## cubic Y₂O₃, Ca at the Y position, charge -1, on the Y site with 6 O at 2.28 Å, atom: Y with 6 O at 2.22 to 2.36 Å, 3.5 Å from the defect
r²SCAN ΔSCF results
remark: such values missed their lab check, which had only other elements
ΔE_B(Y 3d) relative to the same site in the perfect lattice: -0.36 eV
Y 3d XPS chemical shift vs. the mean of all yttrium sites in the defect-free crystal: -0.39 eV
Y 3d initial-state CLS vs. the equivalent site in defect-free bulk: -0.36 eV
screening contribution to the Y 3d binding-energy shift with respect to the corresponding site in the pristine crystal: 0.00 eV

## α-Al₂O₃, pair made of Y at the Al position and the H interstitial, charge -1, atom: Y with 1 H at 1.83 Å and 6 O at 2.10 to 2.27 Å, part of the defect
PBEsol ΔSCF on r²SCAN geometries results
remark: such values missed their lab check, which had only other elements
Y 3d XPS chemical shift vs. Y on the Al site (q = 0): -1.51 eV

## ordered Hf₀.₅Zr₀.₅O₂ (Pc, #7), pair made of C at the O position and Y at the Zr position, polar orthorhombic phase, Hf and Zr in alternate (001) planes, charge +1, on the O site with 2 Zr at 2.04 to 2.16 Å and 1 Hf at 2.13 Å, atom: Y with 7 O at 2.20 to 2.84 Å and 1 C at 2.60 Å, part of the defect
r²SCAN ΔSCF results
remark: such values missed their lab check, which had only other elements
Y 3d XPS chemical shift vs. Y on the Hf site (q = -1): 0.80 eV
Y 3d initial-state CLS vs. Y_Hf (q = -1): 0.98 eV
core-hole screening contribution to the Y 3d binding-energy shift with respect to substitutional Y_Hf with charge -1: -0.18 eV

## α-SnO (P4/nmm, #129), pair made of In at the Sn position and Y at the Sn position, charge 0, atom: Y with 4 O at 2.21 to 2.22 Å, part of the defect
r²SCAN ΔSCF results
remark: such values missed their lab check, which had only other elements; less sure, as charge may have moved towards the hole
Y 3d XPS chemical shift vs. Y on the Sn site (q = +1): -0.30 eV
core-hole screening contribution to the Y 3d binding-energy shift with respect to substitutional Y_Sn with charge +1: -0.04 eV

## monoclinic ZrO2 (P21/c), Al on Zr's site next to Y on Zr's site, charge -2, atom: Y with 7 O at 2.17 to 2.43 Å, part of the defect
r²SCAN ΔSCF results
remark: such values missed their lab check, which had only other elements
Y 3d XPS chemical shift vs. Y on the Zr site (q = -1): 0.09 eV
Y 3d initial-state CLS vs. Y_Zr (q = -1): 0.10 eV
core-hole screening contribution to the Y 3d binding-energy shift with respect to substitutional Y_Zr with charge -1: -0.01 eV